First-principles data

Compound  Space group  Case  Functional  Remark  Result  measured
VB  I4₁/amd  -  PBEsol+DMFT  -  largest persistent d-electron local moment in the paramagnet 0.058 μB; largest instantaneous d-electron local moment 1.765 μB; quasiparticle mass enhancement factor m*/m_b 1.177  -
InBiV2O8  I-4m2  -  DFT-PBEsol  doubtful: the cell and its end members may not have kept one structure  mixing energy relative to BiVO₄ and InVO₄ in the I41/amd structure 26.74 meV atom⁻¹  -
MnAl₂Te₄  I4̄2m  -  HISS  -  computed band gap 2.36 eV  -
NbVO₅  Pmn2₁  +2.4% (001) biaxial strain  DFT-PBEsol  -  strain energy E_s 7.412 meV atom⁻¹; mean in-plane stress σ_∥ (positive = tensile) 3.602 GPa  -
SiSe₂  I4̄2d  at 6 GPa  DD-RSH-CAM  -  computed lowest direct band-gap energy E_dir 2.666 eV  -
ScGaN₂  P2/m  -  DFT (LDA)  -  computed lowest direct band-gap energy E_dir 1.136 eV  -
GaAl₃N₂As₂  P3m1  -  DFT-r2SCAN  -  ρ 4.186 g/cm³; nearest-neighbor distance averaged over all atoms 2.092 Å; a 3.576 Å; length of lattice vector c 11.77 Å; mean distance between the arsenic site and the 4 closest atoms 2.358 Å  -
Hg₂Cu₃  C2/m  -  DFT-PBEsol  without LO-TO splitting  highest Γ-point phonon frequency 200 cm^-1  -
CaLaPt2As2  P-3m1  -  SevenNet-0 (machine-learned potential)  -  C44 19.37 GPa; Poisson's ratio (Voigt–Reuss–Hill average) 0.374; isotropic aggregate V_P 3.369 km/s; S-wave velocity of the polycrystalline material 1.512 km/s; θ_D from elastic constants 180.3 K  -
Hf₂IrSi₂  Immm  -  DFT-r2SCAN  -  lowest Γ-point phonon frequency excluding acoustic modes (imaginary reported as negative) 117.2 cm^-1  -
Ta₅NbN₆  Imm2  -  DFT-r2SCAN  -  electrical resistivity at 300 K 11.8 μΩ-cm  -
Cd5Sn3Se8  R-3m  +3% biaxial strain in the (0001) plane  DFT-HSE06  -  mean density of states in a window of roughly ±0.4 eV centred on E_F 0.122 states/eV per atom; strain energy E_s 12.51 meV atom⁻¹; mean in-plane stress σ_∥ (positive = tensile) 2.643 GPa  -
TaWZr₂C₄  Pmm2  -  DFT-HSE06  -  mean density of states in a window of roughly ±0.2 eV centred on E_F 0.456 states/eV per atom  -
BaAuH₃  R3m  -  DFT (LDA)  -  G_Hill 19.68 GPa; Hill-averaged Young's modulus 49.90 GPa; C11 83.90 GPa; C12 31.15 GPa; C13 15.18 GPa  -
TaPtAl  F4̄3m  -  PET-MAD-S 1.6 (machine-learned potential)  -  isotropic aggregate V_P 4.644 km/s; S-wave velocity of the polycrystalline material 2.349 km/s; θ_D from elastic constants 296.8 K  -
Mo₃SnS₇Te  P3m1  +1% uniaxial strain parallel to [11̄00]  HSE06+D3(BJ)  -  mean density of states in a window of roughly ±0.4 eV centred on E_F 0.057 states/eV per atom; strain energy E_s 1.148 meV atom⁻¹; uniaxial stress (tension positive) 1.995 GPa  -
In₃Al₂P₄Sb  R3m  +1.5% (0001) biaxial strain  PET-OMAD-S (machine-learned potential)  -  lowest Γ-point phonon frequency excluding acoustic modes (imaginary reported as negative) 31.73 cm^-1  -
InS  Pnnm  (001) in-plane biaxial strain of +1%, no out-of-plane cell relaxation  B1WC  -  computed band gap 2.23 eV  unstrained InS (orthorhombic, Pnnm): band gap = 2.07 eV (4.2 K)
B3As2Sb  I-4m2  -2% biaxial strain in the (001) plane  PBEsol on HSE06 bands+SOC  -  directionally averaged electron mobility at room temperature 1237 cm2/V·s; electron mobility at room temperature averaged over directions in the strained plane 969.3 cm2/V·s; mobility of electrons along the normal to the strained plane at room temperature 1772 cm2/V·s; isotropically averaged hole mobility (T = 300 K) 6068 cm2/V·s; ⟨μ_h⟩ in the strained plane (300 K) 5490 cm2/V·s; μ_h (300 K, perpendicular to the strained plane) 7226 cm2/V·s  -
La3YS4  Cmmm  -  PET-OMAD-S (machine-learned potential)  -  formation energy -2.07 eV atom⁻¹  -
ScAgAlSn  Pmmm  with the lattice vectors of ScAgGaSn  DFT-r2SCAN  -  lowest Γ-point phonon frequency excluding acoustic modes (imaginary reported as negative) 62.64 cm^-1; dimensionless electron–phonon coupling λ_el-ph 0.278; electron mean free path (EMFP) at room temperature 13.40 nm  -
WPt  Pmma  -  LAK  -  volume per atom 15.5 Å3/atom  -
SnHgS2  P3m1  -  DFT-HSE06  -  volume per atom 30.5 Å3/atom  -
Sn₂Cd₃S₂Te₃  R3̄m  -  DFT-PBEsol  -  bulk modulus B 59 GPa  -